Compound & Space group & Case & Functional & Remark & Result \\
\hline
NiSi & Pnma & free-standing 1.65 nm diameter [010] nanowire, 60 atoms per repeat, as Ni30Si30 & RPBE on rescaled r2SCAN geometries & not checked against measurements; partly reconstructed from the ideal cut & energy per atom relative to the bulk crystal at 0 K 0.330 eV atom⁻¹; excess energy normalized by the nominal surface area at 0 K 1.78 J/m2 \\
gas-phase protolysis MoCp(CO)2(NO) + CH3OH → Mo(CH3O)(CO)2(NO) + CpH & - & - & PBE0-D3(BJ)//ωB97X-D3(BJ) & the same calculation in ωB97M-V missed its lab check on transition metals' reaction enthalpies & enthalpy change from reactants to products at 298 K 136.1 kJ mol⁻¹ \\
tetragonal (P42/nmc) HfO2 & - & clamped to the polar phase's (111) plane at 0% biaxial strain, in its own lowest orientation & r2SCAN & the same calculation in r2SCAN+rVV10 missed its lab check; functionals disagree widely & average clamped static dielectric constant 129.8; static permittivity normal to the film at fixed strain, with its fourfold axis at about 55° to the film's normal 168.5; minimum principal static dielectric constant (clamped, constant strain) 16.7; median principal value of the static relative permittivity tensor, constant strain 126.6; ε$_{max}$^S (static, largest principal value) 245.9 \\
hydroxylated α-quartz SiO$_2$(0001) with 9.7 geminal silanols per nm² & - & etch step (*O)2Si(OH)2 + HF(g) + HF(g) → (*O)SiF(OH)2 + *OH + HF(g) (HF breaking the Si-O back bond, with a second HF as the proton's relay), 1.44 nm² cell & ωB97M-V//r2SCAN+rVV10 with a CCSD(T) cluster correction & not checked against measurements & total binding energy of the two co-adsorbed molecules before reaction (negative if bound) -0.90 eV; ΔE$_{rxn}$ (separated reactants → separated products) 0.45 eV; ΔE from separated reactants to adsorbed products, prior to desorption 0.04 eV \\